First-principles data

compound, symmetry, functional, result
Nb5Cr, Cmmm, optB86b-vdW, volume 16.9 Å³/atom
NaAg2YCl6, R-3, r2SCAN, formation energy -1.73 eV/atom
MgCuZn2Se4, "I-42m, #121", r2SCAN, density of states within about 0.4 eV of the Fermi level 0.570 states/eV per atom
Hf2Zr2CN3, P4mm, HSE06, calculated band gap 0.00 eV